First-principles data

Within DFT (r2SCAN), RhCu4Al5 (space group C2/m) (+1.5% biaxial strain in the (010) plane) is found to have a N(E) within ~0.2 eV of E_F of 0.269 states/eV per atom, an E(ε) − E(0) of 5.156 meV atom⁻¹ and a ⟨σ_∥⟩ (tension positive) of 3.929 GPa.

orthorhombic CoNiAgCu (space group Pmm2, no. 25) (+1% uniaxial strain along [001], other dimensions held) was studied in DFT (LDA), where its magnetic moment per atom equals 0.47 μ_B/atom.

tetragonal AgCu (space group P4/mmm, no. 123) was studied in v2-sregTM, where its N(E) within ~0.2 eV of E_F equals 0.282 states/eV per atom.

rhombohedral LuAlH6 (space group R-3m, no. 166) was studied in DFT-PBEsol, where its volume per atom equals 7.8 Å³/atom.

Within r²SCAN+rVV10, monoclinic CoTeBr (space group P21/m, no. 11) is found to have a harmonic average of the effective mass of holes over crystal directions of 1.542 m₀, an arithmetic mean of the Voigt and Reuss shear moduli of 19.70 GPa, a Hill Young's modulus E_H of 49.70 GPa and a Poisson's ratio (Voigt–Reuss–Hill average) of 0.262.

In4As (space group P-3m1) was studied in DFT-PBEsol, where its calculated band-gap energy equals 0.00 eV.

Within DFT (r2SCAN), tetragonal Ca2TeSO8 (space group P-4m2, no. 115) is found to have a formation energy per atom of -1.99 eV/atom.

Hf4CoP (space group P4/mcc) was studied in WC, where its N(E) within ~0.4 eV of E_F equals 0.892 states/eV per atom.

Within DFT (r2SCAN), monoclinic In4NP2As (space group Pm, no. 6) (-1% biaxial strain in the (100) plane) is found to have a longest As–neighbour distance in the first coordination sphere of 2.661 angstrom and a strain perpendicular to the (100) plane of 0.574 %.

Within SCAN, hexagonal MoVS2Se2 (space group P-6m2, no. 187) is found to have a magnetic moment per atom of 0.16 μ_B/atom.

tetragonal Ag5SbO4Se (space group P4/nmm, no. 129) was studied in WC (remark: doubtful: it includes the strain energy of another functional's geometry), where its formation energy per atom equals -0.35 eV/atom.

tetragonal AgAu2InSb2 (space group P-4m2, no. 115) was studied in DFT-PBEsol, where its bulk modulus equals 88 GPa.